{"compound": "a-InGaZnO₄ (low density, 5.24 g/cc)", "system": "In atom (with a share of the trapped electrons; neighbours O at 2.16, 2.17, 2.32 and 2.39 Å; nearest metal Ga at 2.64 Å; 2.59 Å from the defect) at an O vacancy holding one H (charge -1; as H on metal; the missing O was bonded to 2 Ga and 1 Zn; nearest metals Ga at 2.0 Å, Ga at 2.2 Å, In at 2.6 Å, Zn at 2.6 Å and Ga at 3.3 Å)", "method": "r2SCAN", "remark": "a learned potential made the glass; it may ionize in a larger cell; metals trap two of the electrons, and in HSE06 such forms are almost never as stable as charge +1", "defect-induced increase in the s-electron population of the atom's sphere": 0.15}
{"compound": "amorphous SiO₂ film surface with an areal OH density of 4.1/nm²", "system": "reaction [C2H3O2]* + HfCp(OMe)3 → OMe* + [C2H3O2]Hf(C5H5)(OMe)2 (HfCp(OMe)3 = (cyclopentadienyl)trimethoxohafnium) at a full inhibitor layer of acetic acid (bound by AcOH + OH* → C2H3O2* + H2O; 3.4 per nm²), supercell area 1.45 nm², p_gas = 10 Pa", "method": "transition-state theory on HSE06-D3(BJ)//r²SCAN+rVV10", "remark": "not checked against measurements; one patch of a glass that a learned potential made; the slab has a lower form; with estimated vibrations", "lg(r_net / s⁻¹) per site, competing pathways excluded, T = 150 °C": -7.0, "lg(r_net / s⁻¹) per site, competing pathways excluded, T = 250 °C": -6.7, "lg(r_net / s⁻¹) per site, competing pathways excluded, T = 350 °C": -6.4}